Calculated properties

- a free-standing (101) film of 6 cation layers cut from tetragonal (P42/nmc) ZrO2, indexed on a 3.6 × 3.6 × 5.2 Å cell, bare, doped with 1 N for O and 1 F for O per 45 Å² cell, dopants in the middle layers: r2SCAN on r2SCAN+rVV10 geometries (remark: not checked against measurements) solution energy of N taking up HF and NH₃ and giving off H₂O 1.850 eV per N, vacuum-level step change abs(ΔE_vac(doped) − ΔE_vac(undoped)) 0.19 eV